Calculated properties

Crystal; Case; Theory; Remark; Result
zinc-blende BN; C substituting for B (CB); r²SCAN with HSE06 band edges; "a charge may not be stable; the host's gap may be too narrow; this method missed its lab check"; "transition level ε(1+/0) measured from the VBM 5.22 eV; transition level ε(1+/0) measured down from the CBM 0.57 eV; transition level ε(0/1−) measured from the VBM 5.26 eV; transition level ε(0/1−) measured down from the CBM 0.53 eV"
4H-SiC; N–O complex (NC–OC), lowest-energy configuration for each charge state; DD-r²SCAN; "the pair may not be bound; its two charges lie on unlike sites or axes; not checked against measurements"; "transition level ε(2+/1+) measured from the VBM 1.87 eV; pressure coefficient of ε(+2/+1) − EV 12 meV/GPa; d[EC − ε(+2/+1)]/dP -9 meV/GPa"